DFT results

* Mg₂CdHg₄Te₇ [R3m]: HSE06 calculated smallest direct gap 0.604 eV
* C₈H₂₀Cl₄Se₂Sn [P2₁/c]: HSE06+D3(BJ) calculated smallest direct gap 3.715 eV, mh* (harmonic average over directions) 3.009 m₀
* Na₂ZrF₆ [P-31m]: DD-r2SCANH calculated smallest direct gap 13.30 eV
* Sr₃Ge₂O₇ [I4/mmm], -3% uniaxial strain along [110]: GGA-PBEsol calculated smallest direct gap 2.247 eV
* Mg₂CdHgTe₄ [I-4], +3% biaxial strain in the (001) plane: GLLB-SC calculated smallest direct gap 1.966 eV
* C₁₀H₆Se₂ [P-1]: r2SCAN+D3(BJ)+SOC calculated smallest direct gap 2.599 eV
* Sn₅S₂SeTe₂ [I4mm], at 2 GPa: LAK (remark: doubtful: the gap is so narrow that the bands may be crossed or inverted) calculated smallest direct gap 0.260 eV
* BeZn₂Se₂Te [P3m1]: r2SCAN0 calculated smallest direct gap 2.663 eV
* LiAlC [P6₃/mmc]: GW (G0W0@PBE) calculated smallest direct gap 2.796 eV
* CaSeO₃ [P2₁/c], +1.5% biaxial strain in the (010) plane: r2SCANh calculated smallest direct gap 5.778 eV
* CsLaS₂ [P6₃/mmc]: HSE06 calculated smallest direct gap 3.646 eV
* CsAsCl₆ [F-43m], on the lattice of CsVCl6: RS-DDH calculated smallest direct gap 4.474 eV
* Mg₃Pb₄S₃Se₄ [R3m], +1.12% shear strain between [11-20] and [0001]: HSE06 calculated smallest direct gap 1.385 eV
* CTe₂ [P4₂/mnm], at 2 GPa: v2-sregTM (remark: doubtful: the gap is so narrow that the bands may be crossed or inverted) calculated smallest direct gap 1.155 eV
* CdCN₂ [R-3m]: HSE06 calculated smallest direct gap 3.677 eV
* FrLi₃S₂ [P-3m1]: HSE06 calculated smallest direct gap 3.727 eV, mh* (harmonic average over directions) 2.771 m₀
* C6H9TlF3NO [P21/c]: LDA calculated smallest direct gap 3.561 eV
* alpha-NbO2 [I41/a], at 1.5 GPa: HSE06 calculated smallest direct gap 1.609 eV
* CaRhO₆Br [P312], -1.2% biaxial strain in the (0001) plane: B1WC calculated smallest direct gap 2.704 eV
* MgTaVO₆ [Cm]: MVS calculated smallest direct gap 2.904 eV
* AuCl₃ [P2₁/c]: LDA calculated smallest direct gap 1.038 eV
* Ag₂CdSiS₂Se₂ [C2], -1.6% uniaxial strain along [010]: B3LYP calculated smallest direct gap 2.140 eV
* K₅HF₄ [R-3m]: r²SCAN calculated smallest direct gap 4.952 eV
* Hg₃MgS₂Se₂ [Cmm2]: revM11 calculated smallest direct gap 5.345 eV
* 4H-GeC, -4.5% uniaxial strain along [0001], other dimensions held: LDA calculated smallest direct gap 2.600 eV
* Ga₃Al₄P₆N [R3m]: HSE06 calculated smallest direct gap 0.661 eV
* C14H14N4O4 [P-1], +1.5% biaxial strain in the (001) plane: PBEsol+D3(BJ) calculated smallest direct gap 1.490 eV
* C₉H₃BCl₄F₂N₂ [P-1], at 3 GPa: HISS calculated smallest direct gap 2.224 eV, mh* (harmonic average over directions) 1.986 m₀
* CuAu-ordered InGaP2 [P-4m2], +2.4% biaxial strain in the (001) plane, other dimensions held: PBEsol+D3(BJ) calculated smallest direct gap 0.694 eV [lab value: unstrained Ga0.5In0.5P (alloy, F-43m): band gap = 1.98 eV]
* SnHBr₃ [P6₃]: revM06 calculated smallest direct gap 6.209 eV
* Rb₂KNaCu₂P₂ [Pm]: TPSS calculated smallest direct gap 1.181 eV
* Ga₃Al₄P₆Sb [R3m]: HSE06 calculated smallest direct gap 0.825 eV